Calculated properties

Calculations on CoCu7 [Fm-3m] with EAM (force field) (remark: not the ground state; without LO-TO splitting) yield a highest zone-center phonon of 286 cm-1. With PET-OMat-S (machine-learned potential), we obtain for Ge2V [I4/mmm] a volume of 14.9 Å³/atom. With r2SCAN meta-GGA, we obtain for O6RuSr2Zn [C2/m] a formation energy of -2.11 eV/atom. Calculations on BaScRhO6 [P312] with DFT (PBEsol) yield a magnetic moment of 0.22 μB/atom.